Simulation summary

With HSE06, we obtain for Na2CrF5 [C2/c] a sizes of the largest moments within atomic spheres (Cr) of 2.42 μB.
With r2SCAN+rVV10, we obtain for Ba(SCN)Cl·H2O [Pnma] an elastic constant (C44) of 18.8 GPa, an elastic constant (C55) of 11.6 GPa and an elastic constant (C66) of 12.8 GPa.
Calculations on BaRu3Ge6 [Cmcm] with r2SCAN yield a permittivity at 633 nm (ε1) of 11 and a permittivity at 633 nm (ε2) of 14.
With r2SCAN, we obtain for CaMg2Zn [Cmcm] a unscreened plasma energy of free electrons of 5.04 eV, a least unscreened plasma energy over polarisations of 4.14 eV, a lowest plasmon of 10.63 eV, a plasmonic quality −ε1/ε2 at 633 nm of 1.4, a sunlight absorbed by an opaque piece of 24 % and a daylight through a 10 nm film of 36 %.
Calculations on YZr5O12 [P1] with r2SCAN yield an elastic constant (C45) of -11.0 GPa, an elastic constant (C46) of 2.3 GPa and an elastic constant (C56) of -3.7 GPa.
Calculations on LaScNi10 [Pmmm] with r2SCAN yield a magnetisation of 0.27 T and a spin polarisation at Fermi level of -53 %.
With HSE06, we obtain for BaGaAlTe4 [P4/nbm] a calculated band gap of 1.67 eV.
Calculations on BiGaO3 [Pnma] with r2SCAN yield an electron mass (along b) of 0.61 m_e, an electron mass (along c) of 0.97 m_e and an electron mass (along a) of 1.0 m_e.
Calculations on TbNi4B [P6/mmm] with r2SCAN yield a mean Bader basin volume (Tb) of 15.3 Å³, a mean Bader basin volume (Ni) of 12.5 Å³ and a mean Bader basin volume (B) of 7.7 Å³.
With r2SCAN, we obtain for ZrPdZn [Immm] a colour CIELAB (L*) of 81, a colour CIELAB (a*) of 1, a colour CIELAB (b*) of 2 and a colour CIELAB (C*) of 2.
Calculations on BaIn3Bi [I4mm] with r2SCAN+rVV10 yield a unscreened plasma energy of free electrons of 3.88 eV, a least unscreened plasma energy over polarisations of 3.44 eV, a lowest plasmon of 10.24 eV, a plasmonic quality −ε1/ε2 at 633 nm of 0.18, a sunlight absorbed by an opaque piece of 38 % and a daylight through a 10 nm film of 20 %.
With r2SCAN shifted to the HSE06 gap, we obtain for SrAg2PdF6 [P21/c] a refractive index at long wavelengths of 1.76, an electronic permittivity of 3.10, a refractive index at 589 nm of 1.82, a birefringence at long wavelengths of 0.113, a birefringence at 589 nm of 0.165 and a Abbe number of 14.
Calculations on Y12Co6Te [Im-3] with r2SCAN yield a states at the Fermi level of 0.57 per eV per atom.
With r2SCAN+U, we obtain for La4FeGa3O12 [P-1] an electrons per atom (filled shells, La 5d) of 1.1, a band centre from the valence band top (filled shells, La 5d) of -2.81 eV, an electrons per atom (filled shells, La 4f) of 0.2, a band centre from the valence band top (filled shells, La 4f) of -2.01 eV, an electrons per atom (filled shells, Fe 3d) of 5.6 and a band centre from the valence band top (filled shells, Fe 3d) of -5.58 eV.
With r2SCAN+rVV10, we obtain for BaLaSe2 [R-3m] a mean Bader charge (Ba) of 1.29 e, a mean Bader charge (La) of 1.67 e and a mean Bader charge (Se) of -1.48 e.
With r2SCAN, we obtain for ThPtAl4Ge2 [R-3m] a mean Bader charge (Th) of 1.69 e, a mean Bader charge (Pt) of -4.58 e, a mean Bader charge (Al) of 1.88 e and a mean Bader charge (Ge) of -2.31 e.
Calculations on La5Ag4Au [P4/mmm] with r2SCAN yield a volume of 27.6 Å³ per atom.
Calculations on Y2Zn5In [Cmcm] with r2SCAN yield an electrons per atom (filled shells, Y 4d) of 2.5, a band centre from the Fermi level (filled shells, Y 4d) of -1.91 eV, an electrons per atom (filled shells, Zn 3d) of 10, a band centre from the Fermi level (filled shells, Zn 3d) of -7.37 eV, an electrons per atom (filled shells, In 5s) of 1.3 and a band centre from the Fermi level (filled shells, In 5s) of -5.91 eV.
Calculations on YMg5Rh2 [Immm] with r2SCAN yield a permittivity at 633 nm (ε1) of -11 and a permittivity at 633 nm (ε2) of 12.
With r2SCAN, we obtain for MgNbMn4 [F-43m] an electrons per atom (filled shells, Nb 4d) of 4.6, a band centre from the Fermi level (filled shells, Nb 4d) of -1.99 eV, an electrons per atom (filled shells, Mn 3d) of 5.8 and a band centre from the Fermi level (filled shells, Mn 3d) of -2.42 eV.
Calculations on V3Te4Se2 [C2/m] with r2SCAN+rVV10 yield a log moment slope with log volume of 0.53 and a hydrostatic bulk modulus of 31.6 GPa.
Calculations on ZrNb2B6 [P6/mmm] with r2SCAN yield a states at the Fermi level of 0.25 per eV per atom.
Calculations on Ba2SiTe2Se2 [P21/m] with r2SCAN+rVV10 yield a hole mass (along b) of 0.34 m_e, a hole mass (at 2° from the normal to the ab plane) of 1.2 m_e and a hole mass (at 2° from a) of 1.8 m_e.
With r2SCAN, we obtain for Ba2ScPt4Ga3 [P-4m2] an electrons per atom (filled shells, Ga 4s) of 1.4, a band centre from the Fermi level (filled shells, Ga 4s) of -6.58 eV, an electrons per atom (filled shells, Ga 4p) of 2.4 and a band centre from the Fermi level (filled shells, Ga 4p) of -3.15 eV.